DFT results

amorphous Si3N4 with 4.3 NH2 and 4.3 NH per nm², reaction [C2F3O2]* + Ru(tmm)(CO)3 → [C2F3O2]Ru(tmm)(CO)2* + CO (Ru(tmm)(CO)3 = tricarbonyl(trimethylenemethane)ruthenium) at a full inhibitor layer of CF3COOH (bound by CF3COOH + NH2* → C2O2F3* + NH3; 3.4 per nm²), 1.16 nm² cell by r²SCAN+rVV10 (remark: not checked against measurements; an unconfirmed saddle; its edge-sharing tetrahedra may be unusually reactive; one patch of a glass that a learned potential made; the slab has a lower form) => energy of the transition state with respect to the separated reactants 1.21 eV, ETS − EIS, with the adsorbed state as initial state (IS) 1.82 eV
amorphous Al2O3 with 7.2 OH per nm², reaction O-H* + MoO2Cl2 → O-MoO2Cl* + HCl at a full inhibitor layer of phenol (bound by phenol + OH* → C6H5O* + H2O; 3.6 per nm²), 1.11 nm² cell by r²SCAN+rVV10 (remark: not checked against measurements; an unconfirmed saddle; one patch of a glass that a learned potential made; the slab has a lower form) => energy of the transition state with respect to the separated reactants 0.33 eV, ETS − EIS, with the adsorbed state as initial state (IS) 0.92 eV
bare TiSi2 (C54) (001), reaction Mo(cht)(CO)3 → Mo(cht)(CO)2* + CO* (Mo(cht)(CO)3 = tricarbonyl(cycloheptatriene)molybdenum), surface cell area 1.57 nm² by rev-vdW-DF2//r²SCAN+rVV10 (remark: r2SCAN+rVV10 missed its lab check on barriers; a structure isn't fully relaxed; its electronic state is in doubt; other bonds change too; the slab has a lower form) => energy of the transition state with respect to the separated reactants -2.71 eV
amorphous SiO_x network with stoichiometry x = 1.75 (represented by Si40O70), reaction Si-O + NH3 → Si-NH2 + H-O of one molecule with one Si-O bond, minimum encountered when sampling such bonds by rev-vdW-DF2 on r²SCAN+rVV10 geometries (remark: barely checked against measurements; the glass is a bond-switching model; probably about 0.2 eV too low, to judge by coupled cluster on molecules) => reaction barrier measured from the free molecule and the empty glass 0.39 eV
bare (110) face of tungsten, reaction [C3H9O3Si]* + Hf(NMe2)4 → NMe2* + [C3H9O3Si]Hf(NMe2)3* (Hf(NMe2)4 = tetrakis(dimethylamido)hafnium) at a full inhibitor layer of trimethoxy(phenyl)silane (bound by SiPh(OMe)3 → SiC9H13O3* + ½ H2; 1.3 per nm²), surface cell area 1.48 nm² by optB88-vdW//r²SCAN+rVV10 (remark: not checked against measurements; from a constrained structure, not a true saddle) => energy of the transition state with respect to the separated reactants 0.16 eV, ETS − EIS, with the adsorbed state as initial state (IS) 1.46 eV
OH-terminated amorphous SiO2 (4.1 OH nm⁻²), reaction Ru(tmm)(CO)3 → Ru(tmm)(CO)2* + CO (Ru(tmm)(CO)3 = tricarbonyl(trimethylenemethane)ruthenium) at a full inhibitor layer of (3-aminopropyl)triethoxysilane (bound by APTES + H* → SiC7H18NO2* + C2H6O; 1.4 per nm²), less one molecule per cell,, surface cell area 1.45 nm² by HSE06-D3(BJ)//r²SCAN+rVV10 (remark: not checked against measurements; one patch of a glass that a learned potential made; the slab has a lower form) => energy of the transition state with respect to the separated reactants 1.04 eV, ETS − EIS, with the adsorbed state as initial state (IS) 1.92 eV, shift of the transition-state energy by the inhibitor, inhibited less uninhibited surface, each at its best site 0.10 eV, energy change of reaction from isolated reactants to adsorbed products 0.69 eV, energy of the separated products relative to the separated reactants 1.06 eV
bare TiN(100), reaction MoCl5 → MoCl4* + Cl* at a full inhibitor layer of butanethiol (bound by BuSH → C4H9S* + ½ H2; 5.6 per nm²), 1.78 nm² cell by rev-vdW-DF2//r²SCAN+rVV10 (remark: not checked against measurements; other bonds change too; the inhibitors move aside, over an unknown barrier; the reference layer relaxed to a lower form; the top may be a constrained point on the way into the layer) => energy of the transition state with respect to the separated reactants 2.11 eV, shift of the transition-state energy by the inhibitor, inhibited less uninhibited surface, each at its best site 6.94 eV
bare (111) face of copper, reaction [CHO2]* + HfCl4 → Cl* + [CHO2]HfCl3* at a full inhibitor layer of HCOOH (bound by HCOOH → CHO2* + ½ H2; 6.7 per nm²), surface cell area 1.48 nm² by rev-vdW-DF2//r²SCAN+rVV10 (remark: not checked against measurements) => energy of the transition state with respect to the separated reactants -1.43 eV, ETS − EIS, with the adsorbed state as initial state (IS) 0.03 eV, energy change of reaction from isolated reactants to adsorbed products -1.89 eV
bare (0001) face of ruthenium, reaction Ti(NMe2)4 → Ti(NMe2)3* + NMe2* (Ti(NMe2)4 = tetrakis(dimethylamido)titanium) at a full inhibitor layer of bis(dimethylamino)dimethylsilane (bound by SiMe2(NMe2)2 → SiC6H17N2* + ½ H2; 1.9 per nm²), less one molecule per cell,, surface cell area 1.57 nm² by rev-vdW-DF2//r²SCAN+rVV10 (remark: not checked against measurements; the inhibitors move aside, over an unknown barrier; the top may be a constrained point on the way into the layer) => energy of the transition state with respect to the separated reactants 0.06 eV, shift of the transition-state energy by the inhibitor, inhibited less uninhibited surface, each at its best site 2.37 eV
wurtzite CoO(0001) with 5.7 bridging OH per nm² (a model of native cobalt oxide), reaction Ru(EtCp)2 → C14H17Ru* + H* (by C-H scission, and then H2O leaves to the gas; Ru(EtCp)2 = bis(ethylcyclopentadienyl)ruthenium) at a full inhibitor layer of acetic acid (bound by AcOH + OH* → C2H3O2* + H2O; 5.7 per nm²), less one molecule per cell,, surface cell area 1.40 nm² by rev-vdW-DF2//r²SCAN+rVV10 (remark: not checked against measurements; this method nearly closes the oxide's gap) => energy of the transition state with respect to the separated reactants 0.98 eV, ETS − EIS, with the adsorbed state as initial state (IS) 1.63 eV, shift of the transition-state energy by the inhibitor, inhibited less uninhibited surface, each at its best site 0.77 eV, energy change of reaction from isolated reactants to adsorbed products 0.86 eV, energy of the separated products relative to the separated reactants 1.96 eV
organosilicate glass (SiCOH) with one methyl group to three Si (modelled as Si30C10O55H30), reaction Si-CH3 + NH3 → Si-NH2 + CH4 of one molecule with one Si-CH3 bond, at one 1.83 Å bond picked as typical, with the attacked Si bonded to 3 O and 1 C, and the leaving C to 3 H and 1 Si at angles of 109°, 111° and 112° to the bond by PBE0-D3(BJ) on r²SCAN+rVV10 geometries (remark: barely checked against measurements; the glass is a bond-switching model; probably about 0.2 eV too low, to judge by coupled cluster on molecules) => reaction barrier measured from the free molecule and the empty glass 2.27 eV, ETS − E(lowest state of the molecule beside the bond) 2.65 eV
amorphous Si36N22C28H54 (SiCN:H, [H] = 39 at.%), reaction Si-N + HCl → Si-Cl + H-N of one molecule with one Si-N bond, mean from a sample of 3 typical bonds by r²SCAN on r²SCAN+rVV10 geometries (remark: barely checked against measurements; the glass is a bond-switching model; probably about 0.2 eV too low, to judge by coupled cluster on molecules; many such bonds gave no path; at some sites a higher saddle may lie on the way) => reaction barrier measured from the free molecule and the empty glass 0.88 eV
bare (110) face of molybdenum, reaction MoOCl4 → MoCl4* + O* at a full inhibitor layer of 3-hexyne (bound by hexyne → C6H9* + ½ H2; 3.3 per nm²), surface cell area 1.54 nm² by r²SCAN+rVV10 (remark: not checked against measurements; from a constrained structure, not a true saddle) => energy of the transition state with respect to the separated reactants -2.34 eV, shift of the transition-state energy by the inhibitor, inhibited less uninhibited surface, each at its best site 3.94 eV
OH-terminated amorphous Ta2O5 (4.7 OH nm⁻²), reaction O-H* + Ru(tmm)(CO)3 → O-Ru(CO)3(tmm·H)* (Ru(tmm)(CO)3 = tricarbonyl(trimethylenemethane)ruthenium) at a full inhibitor layer of ethanol (bound by EtOH + OH* → C2H5O* + H2O; 4.7 per nm²), less one molecule per cell,, surface cell area 1.27 nm² by HSE06-D3(BJ)//r²SCAN+rVV10 (remark: not checked against measurements; one patch of a glass that a learned potential made; the slab has a lower form) => energy of the transition state with respect to the separated reactants 0.71 eV, ETS − EIS, with the adsorbed state as initial state (IS) 1.42 eV, shift of the transition-state energy by the inhibitor, inhibited less uninhibited surface, each at its best site 0.57 eV, energy change of reaction from isolated reactants to adsorbed products -0.72 eV
amorphous HfO2 with 6.7 OH per nm², carrying the product of O-H* + Ru(EtCp)2 → O-Ru(EtCp)* + EtCpH, reaction Ru(EtCp)* + H2 → RuH(EtCp)* + H* (with that H on an atom that held the fragment), 1.19 nm² cell by optB88-vdW//r²SCAN+rVV10 (remark: not checked against measurements; one patch of a glass that a learned potential made; the reference surface relaxed to a lower form) => energy of the transition state with respect to the separated reactants 0.62 eV, energy change of reaction from isolated reactants to adsorbed products 0.59 eV
non-crystalline SiO2 with 1 mol of OH per 6 mol of Si (simulation cell Si36O75H6), reaction Si-O + NH3 → Si-NH2 + H-O of one molecule with one Si-O bond, scission of a representative 1.62 Å bond, with 4 O around the attacked silicon and 2 Si subtending 137° at the leaving oxygen by r²SCAN on r²SCAN+rVV10 geometries (remark: barely checked against measurements; the glass is a bond-switching model; probably about 0.2 eV too low, to judge by coupled cluster on molecules) => reaction barrier measured from the free molecule and the empty glass 1.77 eV, ETS − E(lowest state of the molecule beside the bond) 1.73 eV